Compound  System  Functional  Remark  Result
c-diindium trioxide  complex of Al substituting for In and Mo substituting for In, charge +2, spin 1/2, on the In site with 6 O at a mean 2.18 Å and the In site with 6 O at a mean 2.19 Å, about C1 symmetry, nucleus: In with 6 O at 2.12 to 2.38 Å, 3.35 Å from the atom with the most spin  hybrid DFT (HSE06)  -  NQCC of ¹¹⁵In -137 MHz; EFG asymmetry parameter η 0.69; atomic spin population (Voronoi partitioning) 0.002 electrons; net s-electron spin within the atom's projector augmented-wave sphere 0.001 electrons
beta-trisilicon tetranitride  complex of P substituting for Si and the N vacancy, 3-fold Si-coordinated N site, mean distance 1.74 Å, total magnetic moment 1 μB for q = +1 and 0 μB for q = 0  hybrid DFT (HSE06)  one charge is never the lowest (negative U)  mass-weighted atomic displacement between the relaxed +1 and 0 charge states 1.67 amu^½ Å; maximum ionic displacement between the +1 and 0 charge states 0.18 Å
the gas-phase oxidative addition Rh(hfac)(CO)2 + N2H4 → Rh(hfac)(NH2)2(CO)2  hfac: hexafluoroacetylacetonate  r2SCAN-D4//ωB97X-D3(BJ)  the same calculation in ωB97M-V missed its lab check on transition metals' reaction enthalpies; a species has a lower, rearranged form  ΔH_rxn at 298 K -6.0 kJ/mol
O vacancy near the interface of nitrided SiO2 on Si0.75Ge0.25(110) strained to Si  within a-SiO2, 3.4 Å beyond interface 1, first shell of 2 Si  hybrid DFT (HSE06)  one site in one model  total spin magnetisation in charge state +2 0.00 Bohr magnetons; smallest Si-Si interatomic distance across the vacant site (charge state +2) 4.21 Å
extra O atom at an interstitial site near the amorphous Al2O3/amorphous In3GaZn2O8 interface  depth 2.3 Å in amorphous Al2O3 measured from interface 1, 2 O bonds in the +2 charge state, 1 Al + 1 In + 1 Zn bonds in the -2 charge state  hybrid DFT (HSE06)  one site in one model; its depth differs with its charge  total spin magnetisation in charge state +2 0.00 Bohr magnetons; O–O bond length, the shortest bond of the O atom, in charge state +2 1.415 Å; intrinsic atomic orbital (IAO) partial charge of O in charge state +2 0.01 e
amorphous oxide of In and Zn in the atomic ratio 5:1  Zn atom (bonded to 4 O; 2.66 Å from the defect) at interstitial H (charge -1; as H on metal; nearest metals In at 1.9 Å, In at 2.0 Å, Zn at 2.7 Å, In at 3.2 Å and In at 3.4 Å)  LAK on r2SCAN geometries  such values missed their lab check; a learned potential made the glass; usually not the lowest form at this charge  C_Q(⁶⁷Zn) -13.6 MHz
N2O adsorbed on Ru(0001) precovered with 2.9 CH2CHCH2 per nm²  1.02 nm² cell  rev-vdW-DF2  -  shortest adsorbate-to-substrate N–Ru bond distance 2.00 Å; shortest adsorbate-to-substrate O–Ru bond distance 2.10 Å; nitrogen–nitrogen bond length in the adsorbate 1.37 Å; N-O bond length of the adsorbed species 1.39 Å
an extra P atom in amorphous Ti47N33O20  relaxed from the largest voids, mean over sites  DFT (r2SCAN)  this method missed its lab check; a learned potential made the glass; the glass settled further at some sites; some hops don't start from their lowest state; single hops understate the barrier to diffusion  single-hop diffusion barrier, easiest hop 1.73 eV; insertion energy at the transition state of the easiest hop, with respect to bulk P 1.48 eV